DFT results

Formula  Symmetry  Case  Theory  Result
thallium nickel selenide TlNi2Se2  I4/mmm, No. 139  -  r2SCAN+rVV10  formation energy -0.31 eV per atom
cesium potassium gold oxide CsK2AuO  I4/mcm, No. 140  -  r2SCAN+rVV10  volume 30.7 Å³ per atom
calcium nickel oxide Ca2NiO4  I4/mmm, No. 139  -  DFT (r2SCAN)  calculated band gap 0.00 eV
La-Ni-Sn compound LaNiSn3  I4mm, No. 107  -  DFT (r2SCAN)  formation energy -0.53 eV per atom
gadolinium rhodium arsenide Gd2RhAs2  P63/mmc, No. 194  -  DFT (r2SCAN)  volume 22.5 Å³ per atom
rhodium silicide Rh2Si  Fm-3m, No. 225  -  DFT (PBE)  net magnetic moment 0.00 μB per atom
silver copper iodide AgCuI2  P-4m2, No. 115  -  r2SCAN+rVV10  net magnetic moment 0.00 μB per atom
gold gallium oxide AuGaO2  P63/mmc, No. 194  -  DFT (r2SCAN)  volume 12.0 Å³ per atom
lanthanum vanadium boride LaV2B6  Immm, No. 71  -  DFT (r2SCAN)  bulk modulus 220 GPa
Li4P2Se6  C2/m, No. 12  -  r2SCAN+D4  density 3.66 g/cm³
rubidium aluminum hydride Rb2Al2H3  C2/m, No. 12  start: r²SCAN  GW (G₀W₀@r2SCAN)  calculated band gap 1.34 eV
(C4H4N2)(C2Br4)  P21/c  -  r2SCAN+rVV10  density 2.81 g/cm³; energy above competing phases 381 meV/atom; cohesive energy 4.30 eV/atom
FeCr3S6  P21/m  -  DFT (r2SCAN)  formation energy -0.88 eV per atom
MnFe(CN)6  Fm-3m, No. 225  -  DFT (r2SCAN)  largest atomic moment 2.19 μB; magnetisation 0.14 T; lead of parallel spins over the best other order 13 meV per magnetic atom
PtCuAl  P4/nmm  -  DFT (r2SCAN)  net magnetic moment 0.00 μB per atom
strontium nickel hydride Sr2NiH4  C2/c, No. 15  -  DFT (r2SCAN)  volume 15.1 Å³ per atom